Computed values

formula  theory  remark  work of separation (WoS) [J/m^2]
Ta$_4$AlC$_3$(0001) [P6$_3$/mmc]/BaS$_3$(100) [P-42$_1$m]  r²SCAN+rVV10  this method failed a lab check: work of separation  3.69